DFT results

Within DD-PBE0 on HSE06 geometries, a Ni_Zr center in baddeleyite (ZrO₂) (charge -1, spin 1/2, about C1 symmetry, nucleus: O with 1 Ni at 2.00 Å and 3 Zr at 2.18 to 2.30 Å, 2.0 Å from the atom with the most spin) is found to have an isotropic ¹⁷O hyperfine coupling a of -3.64 MHz, an axial ¹⁷O hyperfine coupling b (A∥ = a + 2b) of 4.75 MHz, a quadrupole coupling eQVzz/h of ¹⁷O of -3.99 MHz and a net spin on the atom (in its Voronoi cell) of -0.032 electrons.
Within r2SCAN on r2SCAN+rVV10 geometries, one Ar atom in amorphous CaMgSi₂O₆ network (at one cell's bottleneck, in a ring of 1 Ca, 2 Mg, 3 Si and 6 O atoms, centred 1.97 Å from the nearest atom of the undisturbed glass, closest contact Ar to O 2.52 Å) (remark: not checked against measurements; a learned potential made the glass; bonds of the glass change) is found to have a barrier to permeation (highest point of the easiest path through the glass, relative to the free gas) of 2.66 eV and a barrier to diffusion (highest point of the easiest path through the glass, relative to the lowest site) of 2.61 eV.
Within RPBE on r2SCAN geometries, dissolved Sc in Ru2Al3 (I4/mmm) (rich limits set by the pure elements or spontaneous vacancies, ignoring other compounds) (remark: the same calculation in r2SCAN missed its lab check; this route is in doubt) is found to have an equilibrium activation energy of diffusion by Ru vacancies, from its most stable site (Ru-rich) of 7.15 eV, an equilibrium activation energy of diffusion by Al vacancies, from its most stable site (Ru-rich) of 2.83 eV, an equilibrium activation energy of diffusion by Ru vacancies, from its most stable site (Al-rich) of 3.12 eV and an equilibrium activation energy of diffusion by Al vacancies, from its most stable site (Al-rich) of 4.42 eV.
An O atom (bonded to 2 In and 1 Ga at 2.04 to 2.22 Å) in amorphous In-Ga oxide (In:Ga = 3:1) (defect-free, quenched sample 8) was studied in r2SCAN with semicore states (remark: such values missed their lab check; a learned potential made the glass), where its quadrupole coupling C_Q of ¹⁷O equals 5.03 MHz.